Within PBEsol on HSE06 geometries, C on N's site next to Ge on Al's site in wurtzite AlN (space group P63mc) (charge -1, spin 1/2, about Cs symmetry, nucleus: Al with 4 N at 1.87 to 1.91 Å, 2.95 Å from the atom with the most spin, mean of 2 alike) (remark: this charge is never the stable one) is found to have an aluminum-27 nuclear quadrupole coupling eQV_zz/h of -3.39 MHz and a local spin population from Voronoi analysis of 0.026 electrons.